DFT results

At the DD-PBE0 on HSE06 geometries level, a vanadium-for-Zr substitution in monoclinic zirconium(IV) oxide (charge +2, spin 1/2, about C1 symmetry, nucleus: O with 1 V at 1.71 Å and 2 Zr at 2.28 to 2.45 Å, 2.6 Å from the atom with the most spin) (remark: a lower, rearranged state exists) shows an isotropic ¹⁷O hyperfine coupling a of -4.28 MHz, an axial ¹⁷O hyperfine coupling b (A∥ = a + 2b) of -4.25 MHz, a quadrupole coupling eQVzz/h of ¹⁷O of -1.71 MHz and a net spin on the atom (in its Voronoi cell) of 0.023 electrons. At the DD-PBE0 on HSE06 geometries level, the Ti$_\text{Hf}$-Si$_\text{Hf}$ complex in monoclinic hafnium(IV) oxide (charge +1, spin 1/2, about C1 symmetry, nucleus: O with 3 Hf at 2.04 to 2.14 Å, 4.8 Å from the atom with the most spin) (remark: a lower, rearranged state exists) shows an isotropic ¹⁷O hyperfine coupling a of -4.79 MHz, an axial ¹⁷O hyperfine coupling b (A∥ = a + 2b) of -4.56 MHz, a quadrupole coupling eQVzz/h of ¹⁷O of 0.61 MHz and a net spin on the atom (in its Voronoi cell) of 0.026 electrons. According to PBEsol on HSE06 geometries, Be$_\text{Al}$ in corundum (aluminum(III) oxide) (charge 0, spin 1/2, about C1 symmetry, nucleus: O with 4 Al at 1.87 to 2.03 Å, 2.46 Å from the atom with the most spin) has an isotropic ¹⁷O hyperfine coupling a of -12.9 MHz, an axial ¹⁷O hyperfine coupling b (A∥ = a + 2b) of -26.4 MHz, a quadrupole coupling eQVzz/h of ¹⁷O of -1.09 MHz and a net spin on the atom (in its Voronoi cell) of 0.163 electrons.